First-principles data

When a substitutional C dopant neighboring an interstitial H atom (C_Si–H_i) in Si (charge 0, spin 1/2, about C3v symmetry, nucleus: Si with 4 Si at 2.31 to 2.35 Å, 2.31 Å from the atom with the most spin, mean of 3 alike) is calculated with hybrid DFT (HSE06) (remark: the isotropic part lacks core polarization), the ²⁹Si principal hyperfine coupling constant (smallest in magnitude) is 13.5 MHz, the intermediate-magnitude principal value of the ²⁹Si hyperfine tensor is 14.1 MHz and the largest-magnitude principal value of the ²⁹Si hyperfine tensor is 16.6 MHz.